Formula & Symmetry & Theory & Result \\
\hline
CuF$_{6}$Mo & P6$_{3}$/mmc & PBEsol & DOS within ~0.4 eV of E$_{F}$ 0.501 states/eV per atom; spin polarization near the Fermi level 70.31 %; maximum site-projected spin moment 0.747 Bohr magnetons \\
Bi$_{3}$La$_{4}$Te & P2/c & r2SCAN & DOS within ~0.4 eV of E$_{F}$ 0.352 states/eV per atom \\